Task: estimate the r2SCAN+U result for Sr$_{2}$LaMn$_{2}$O$_{7}$ [I4mm].
Answer: mean Bader basin volume (Sr) 15.5 Å³, mean Bader basin volume (La) 18.2 Å³, mean Bader basin volume (Mn) 6.9 Å³ and mean Bader basin volume (O) 12.5 Å³

Task: estimate the r²SCAN result for YHfGe [I4/mmm].
Answer: mean Bader basin volume (Y) 17.8 Å³, mean Bader basin volume (Hf) 19.1 Å³ and mean Bader basin volume (Ge) 31.5 Å³

Task: estimate the r²SCAN result for K$_{2}$TlNpO$_{5}$ [Immm].
Answer: mean Bader basin volume (K) 20.1 Å³, mean Bader basin volume (Tl) 31.4 Å³, mean Bader basin volume (Np) 12.9 Å³ and mean Bader basin volume (O) 16.1 Å³

Q: What does r2SCAN+rVV10 give for Ca2N [P-3m1]?
A: The mean Bader basin volume (Ca) is 24.6 Å³ and the mean Bader basin volume (N) is 22.2 Å³.

Task: estimate the r²SCAN result for Au$_{4}$In$_{3}$Sn [Pmm2].
Answer: mean Bader basin volume (Au) 23.4 Å³, mean Bader basin volume (In) 18.7 Å³ and mean Bader basin volume (Sn) 20.2 Å³

Q: What does r²SCAN give for K$_{2}$EuWO$_{4}$(PO$_{4}$) [Ibca]?
A: The mean Bader basin volume (K) is 20.7 Å³, the mean Bader basin volume (Eu) is 14.4 Å³, the mean Bader basin volume (W) is 12.0 Å³, the mean Bader basin volume (P) is 2.8 Å³ and the mean Bader basin volume (O) is 17.5 Å³.

Task: estimate the r2SCAN+U result for CaNiF$_{4}$ [C2/c].
Answer: mean Bader basin volume (Ca) 11.3 Å³, mean Bader basin volume (Ni) 9.5 Å³ and mean Bader basin volume (F) 13.1 Å³

Q: What does r²SCAN give for Y$_{2}$Co$_{3}$Ru [R$\bar{3}$m]?
A: The mean Bader basin volume (Y) is 14.6 Å³, the mean Bader basin volume (Co) is 15.8 Å³ and the mean Bader basin volume (Ru) is 20.8 Å³.